compound	case	theory	remark	magnitude of the imaginary frequency [cm-1]	Ru-N distance (shorter additional bond between the two reactants) [Å]	Ru-N Mayer bond order (shorter additional bond between the two reactants)	Ru-N distance (longer additional bond between the two reactants) [Å]	Ru-N Mayer bond order (longer additional bond between the two reactants)	total Hirshfeld charge on the first reactant's atoms [e]
transition state of the gas-phase oxygen transfer Ru(CH3)Cp(CO) + N2O → RuO(CH3)Cp(CO) + N2	singlet path	ωB97X-D3(BJ)	spin-contaminated	1029	2.90	0.13	3.55	0.12	0.18